First-principles data

| Compound | Symmetry | Case | Functional | Thermopower of the undoped material at 600 K [μV/K] |
|---|---|---|---|---|
| beta-PtO2 | Pnnm | temperature: 600 | a constant relaxation time in r2SCAN with spin-orbit coupling | 15 |
| Cu2ZnSnSe4 | Pmm2 | temperature: 600 | a constant relaxation time in r2SCAN with spin-orbit coupling | -53 |
| CaNd3ON3 | P4/mmm | temperature: 600 | a constant relaxation time in PBE with spin-orbit coupling | -32 |
| Cu2MgHfSe4 | Pm | temperature: 600 | a constant relaxation time in r2SCAN with spin-orbit coupling | -94 |
| orthorhombic PdO2 | Pnnm, orthorhombic | temperature: 600 | a constant relaxation time in r2SCAN with spin-orbit coupling | -39 |
| PbTe | P63/mmc | temperature: 600, bands: hse06 | Boltzmann transport at a constant relaxation time (r2SCAN's bands fitted to HSE06's, with spin-orbit coupling) | -78 |
| ThOTe | P4/nmm | temperature: 600 | a constant relaxation time in PBEsol with spin-orbit coupling | -15 |
| TiSe3 | Pmmn | temperature: 600 | a constant relaxation time in r2SCAN with spin-orbit coupling | -122 |
| Ni2Hf2SeS3 | P3m1 | temperature: 600 | a constant relaxation time in r2SCAN with spin-orbit coupling | 62 |
| tetragonal PtCa2H4 | I4/mmm, tetragonal | temperature: 600, bands: hse06 | Boltzmann transport at a constant relaxation time (r2SCAN's bands fitted to HSE06's, with spin-orbit coupling) | -143 |